Computed values

r2SCAN run on Au2Ba3Zn2 (Immm, orthorhombic) finished: enthalpy of formation = -0.5 eV atom⁻¹
r2SCAN run on ZrVNi (Imma) finished: enthalpy of formation = -0.2 eV atom⁻¹
r2SCAN+rVV10 run on CH4O7P2Pu (P-1, triclinic) finished: enthalpy of formation = -1.9 eV atom⁻¹
r2SCAN+U run on F6TiV (R-3, rhombohedral) finished: enthalpy of formation = -3.4 eV atom⁻¹
r2SCAN run on Cr4HfW (F-43m, cubic) finished: enthalpy of formation = 0.2 eV atom⁻¹
r2SCAN+rVV10 run on alpha-ZrNCl (Pmmn) finished: enthalpy of formation = -2.1 eV atom⁻¹
r2SCAN run on AlInLa (Immm, orthorhombic) finished: enthalpy of formation = -0.6 eV atom⁻¹
r2SCAN run on Sc6Sb2TeSe3 (C2/m) finished: enthalpy of formation = -1.5 eV atom⁻¹
r2SCAN+rVV10 run on Cs2SiSeS2 (C2/m) finished: enthalpy of formation = -1.3 eV atom⁻¹
r2SCAN+U run on V4O5F7 (P1) finished: enthalpy of formation = -2.7 eV atom⁻¹
r2SCAN run on La4MgZn2 (R-3m) finished: enthalpy of formation = -0.2 eV atom⁻¹
r2SCAN+U run on Cu3HoO8Pb2Sr2 (P4/mmm, tetragonal) finished: enthalpy of formation = -2.0 eV atom⁻¹